First-principles data

* Ge₂Sb₂S₂Te₃ [Cm]: DFT (r2SCAN) reciprocal of the direction-averaged inverse hole effective mass 0.176 m_e
* Hf₂TiSnO₈ [Immm], uniaxially strained by +1.5% along [010], zero transverse strain: DFT (PBEsol) reciprocal of the direction-averaged inverse hole effective mass 1.900 m_e, ΔE vs. the undeformed cell 3.109 meV per atom, longitudinal stress in uniaxial tension (+) or compression (−) 5.958 GPa
* CaZn₃O₄ [Amm2]: DFT (PBEsol) (remark: doubtful: it relaxed to a cell whose proportions differ from the given one's by over 8%) reciprocal of the direction-averaged inverse hole effective mass 0.620 m_e, total energy with respect to the I-42m-ordered phase 41.80 meV per atom
* BaSrZrTiO₆ [Pmm2], +1.5% [001] uniaxial strain: DFT (PBE) (remark: doubtful) reciprocal of the direction-averaged inverse hole effective mass 1.354 m_e
* Ge₃HfO₈ [C2/m]: DFT (r2SCAN) reciprocal of the direction-averaged inverse hole effective mass 1.516 m_e
* Si₂GeO₆ [C222], (001) in-plane biaxial strain of +2%: DFT-LDA (remark: doubtful) reciprocal of the direction-averaged inverse hole effective mass 2.688 m_e
* alpha-Si3N4 [P31c], +1.5% biaxial strain in the (0001) plane: GFN1-xTB (tight binding) (remark: doubtful) reciprocal of the direction-averaged inverse hole effective mass 2.547 m_e
* SnS₂, ultrathin sheet: rSCAN reciprocal of the direction-averaged inverse hole effective mass 0.468 m_e